* Cs2GeBr3Cl2I [Cm, No. 8]: AM05 (remark: doubtful: it includes the strain energy of another functional's geometry) formation energy referenced to the I4mm phases of Cs2GeCl5I and Cs2GeBr5I 2.357 meV atom⁻¹
* Sc3Ir2Ga3 [P31m]: DFT-r2SCAN density of states within about 0.4 eV of the Fermi energy 0.572 states/eV per atom
* CaLiAs, slab model of the (001) surface, approx. thickness 8 Å, Cd instead of the outermost Ca: PBEsol+D3 valence band maximum below the vacuum level 3.99 eV
* ScOCl [Pmmn, No. 59], freestanding sheet, 3-layer slab: SG4 calculated minimum vertical band gap 4.230 eV